## Ba2CdTe3 [Pnma]
HSE06 with spin-orbit coupling where it matters, averaged at 300 K, over all directions results
average hole effective mass (HSE06): 0.66 m_e

## chalcopyrite AlAgTe2
HSEsol results
theoretical bandgap: 2.1 eV
measured: band gap 2.27 eV (chalcopyrite, 300 K)

## CuHg2BSe4 [I-4]
DFT-r2SCAN results
magnetization M: 0.0 μB per atom

## Ho3CBi [Pm-3m], (310) surface
r2SCAN+rVV10 results
surface energy σ: 1.2 J m⁻²

## stannite SnBeCu2S4
DFT-HSE06 results
theoretical bandgap: 1.3 eV

## orthorhombic Al2MnPu [Cmcm]
DFT-r2SCAN results
cell volume per atom: 18 Å3/atom

## tetragonal PbCd8Ge7P16 [I-4]
r2SCANh results
density ρ: 4.80 g/cm^3
formation energy with respect to competing phases: 27 meV per atom

## chalcopyrite InAuSe2
r2SCAN+rVV10 results
density ρ: 7.15 g/cm^3
formation energy with respect to competing phases: 102 meV per atom
crystal binding energy relative to isolated atoms: 3.28 eV/atom
DOS at EF: 0.01 per eV per atom

## Bi4As2S3 [P-3m1], interstitial Zn
the study of a defect (r2SCAN+rVV10, against HSE06's band edges) results
defect formation enthalpy at mid-gap EF under the growth conditions most favourable to the defect: 0.02 eV
midgap interstitial formation energy E_form relative to the elemental phase: -1.17 eV

## hexagonal SnNiSc [P-62c]
DFT-r2SCAN results
shear modulus G: 61 GPa
E: 155 GPa

## GaTi3N2 [P63/mmc], (10-10) surface
RPBE results
remark: on (10−10), O next to Ti, H to Ga and Ti
dissociation barrier of adsorbed H2O (RPBE): 0.40 eV
ETS for H2O dissociation in RPBE: -0.092 eV
RPBE energy of H2O fragments coadsorbed on neighboring sites: -1.28 eV

## Sr2Ru3O8 [C2/m]
DFT-r2SCAN results
largest local moment: 1.06 μB
saturation magnetization: 0.00 T
lowest energy among non-FM spin configurations, referenced to FM: -75 meV per magnetic atom

## Mg3N2 [Ia-3]
DFT-r2SCAN results
self-trapped hole (STH) level above Ev: 0.63 eV
EST (hole): 0.13 eV

## hexagonal SnZrCu2 [P6_3/mmc], (21-30) facet
DFT-r2SCAN results
surface energy σ: 1.5 J m⁻²

## tetragonal TaZr5Si4 [P4/m], (210) facet
DFT-r2SCAN results
workfunction: 3.8 eV

## monoclinic Ag2K3 [C2/c]
DFT-r2SCAN results
magnetization M: 0.0 μB per atom

## Y4Se3 [Cmmm]
DFT-r2SCAN results
density ρ: 5.40 g/cm^3
formation energy with respect to competing phases: 24 meV per atom
crystal binding energy relative to isolated atoms: 5.14 eV/atom
DOS at EF: 0.52 per eV per atom

## rhombohedral TiMgSr3O6 [R-3c], no spin
DFT-r2SCAN results
theoretical bandgap: 3.6 eV

## tetragonal ordered Cd0.8Zn0.2S [I-4m2]
r2SCAN+rVV10 results
magnetization M: 0.0 μB per atom

## Fe8PdGa7Te8O48 [C2]
DFT-r2SCAN results
shear modulus G: 93 GPa
E: 239 GPa

## orthorhombic Co5Fe6Mn [Cmmm], isolated Si solute atom
DFT-r2SCAN results
enthalpy of solution of Si: -0.79 eV
solution energy of Si referenced to its chemical potential at saturation: 0.20 eV
relaxation volume of the Si solute: -1.8 Å3

## Ti3SiC [Cmcm], (130) surface
DFT-r2SCAN results
workfunction: 4.2 eV

## In16As15N [I-43m]
r2SCAN+rVV10 results
enthalpy of formation: -0.3 eV/atom

## orthorhombic InAsSe [Pnma]
HSE06+D3 results
theoretical Eg (direct): 1.15 eV
theoretical energy gap including spin-orbit interaction: 1.13 eV
density ρ: 6.03 g/cm^3
formation energy with respect to competing phases: 46 meV per atom

## tetragonal ordered Hg0.25Cd0.75Te [I-42m]
DD-r2SCANH with spin-orbit coupling results
DD-r²SCANH direct–fundamental gap difference Eg,dir − Eg: 0.00 eV

## tetragonal Sn4RuLi [I4/mcm]
r2SCAN+rVV10 results
shear modulus G: 55 GPa
E: 136 GPa

## LaPtSn2 [Cmcm]
r2SCAN+rVV10 results
enthalpy of formation: -1.0 eV/atom

## orthorhombic PbK2Cl4 [Pbam]
G0W0@r2SCAN (with r2SCAN's spin-orbit coupling added) results
minimum vertical band gap from one-shot GW with spin-orbit coupling: 5.68 eV
theoretical difference between the direct and fundamental band gaps (G0W0+SOC): 0.39 eV

## tetragonal GaHg2CuTe4 [I-42m]
r2SCAN+rVV10 results
magnetization M: 0.0 μB per atom

## CaBN [Cmcm]
DFT-r2SCAN results
B0: 105 GPa

## rhombohedral BiLiGe3Te5 [R3m]
DFT-r2SCAN results
B0: 31 GPa

## orthorhombic AgKTe [Pnma], point defect V_Te⁰, Te-rich
r2SCAN+rVV10 results
defect formation enthalpy ΔHf: 3.4 eV